Computed values

formula & symmetry & case & functional & remark & result & measured \\
\hline
Ti6ZnSi & Pm-3 & - & BEEF-vdW & - & formation energy -0.26 eV/atom & - \\
Sc6Au4AlIn & I4/mmm & - & PBEsol & - & volume 19.4 Å³/atom & - \\
AlLa$_{3}$O & P4/mmm, #123 & - & PBEsol & - & bulk modulus 64 GPa & - \\
Cu$_{2}$MgBaP$_{2}$ & P-3m1, #164 & (11-20)-plane biaxial strain: -1% & optB86b-vdW & - & density of states within about 0.2 eV of the Fermi level 0.107 states/eV per atom & - \\
ordered Nb$_{0.5}$Ta$_{0.5}$Mo$_{2}$ & P3m1, #156 & - & BEEF-vdW & - & calculated band gap 0.00 eV & - \\
CuAg & Amm2, #38 & - & LDA & doubtful: it includes the strain energy of another functional's geometry & formation energy 0.41 eV/atom & - \\
niobium metal & Fddd, #70 & (010) in-plane biaxial strain of +1.5%, no out-of-plane cell relaxation & PBEsol & - & density of states within about 0.2 eV of the Fermi level 1.144 states/eV per atom; mean Fermi velocity 5.410 10⁵ m/s; energy relative to the unstrained cell 9.134 meV/atom; mean in-plane stress, positive in tension 5.321 GPa & - \\
HfZrSe3Te & P3m1 & - & LDA & - & volume 24.3 Å³/atom & - \\
Mn$_{2}$OSe & I-42d, #122 & at the lattice parameters of Cd$_{2}$OSe & mTASK & - & magnetic moment 2.50 μB/atom & - \\
Sb$_{3}$Se$_{2}$ & R-3m, #166 & (0001) in-plane biaxial strain of -3.6%, no out-of-plane cell relaxation & SevenNet-l3i5 (machine-learned potential) & without LO-TO splitting & highest zone-center phonon 175 cm-1 & - \\
Mo$_{2}$Ta$_{2}$GeSi & P4mm, #99 & - & AM05 & - & volume 15.6 Å³/atom & - \\
Ir$_{9}$Fe$_{2}$Cr & P-3m1, #164 & - & vdW-DF-cx & - & magnetic moment 0.59 μB/atom & - \\
WTaGeSi$_{3}$ & P4mm, #99 & - & HSEsol & - & calculated band gap 0.00 eV & - \\
WRh2Al & P4/mmm & - & r²SCAN & - & resistivity at 300 K 7.7 μΩ cm & - \\
SeO2 & C2/c & - & rVV10 & - & lattice constant a 6.755 Å; lattice constant b 5.504 Å; lattice constant c 5.118 Å; density 3.933 g/cm³; mean distance to the nearest neighbour 1.781 Å; β of the conventional cell 99.96 ° & SeO2 (selenolite, tetragonal, P42/mbc): density 4.161 g/cm³ (299 K, X-ray diffraction) \\
InBiSe$_{3}$ & R3m, #160 & - & rVV10 & - & volume 28.2 Å³/atom & - \\